Within r2SCAN, rutile GeO₂ (P42/mnm) with Cl/(Cl+O) = 3.12% (2.2×10²¹ cm⁻³) (periodic array of neutral dopants, at the undoped r2SCAN lattice, site symmetry mm2) (remark: not checked against measurements) is found to have a mean bond distance between the chlorine atom and its first neighbours of 2.177 Å, a length of the shortest bond to chlorine of 2.177 Å, a maximum nearest-neighbour distance of Cl of 2.178 Å, a distance of Cl from the ideal lattice position of 0.08 Å and a mean undoped-host bond length at the substitution site of 1.888 Å.